Calculated properties

compound	symmetry	system	theory	remark	E_f(ε) − E_f(0) for charge state q = -1 with EF at the VBM, biaxial strain ε = -2% in the (001) plane, most favorable orientation [meV]	E_f(ε) − E_f(0) for charge state q = -1 with EF at the VBM, biaxial strain ε = +2% in the (001) plane, most favorable orientation [meV]
zinc-blende SiGe	F-43m	W on Si's site, an ordered alloy, in its lowest form at each charge	hybrid DFT (HSE06)	the same atoms are lower as another defect; the spin is unsure; a charge isn't stable at this strain; not checked against measurements	-74	-321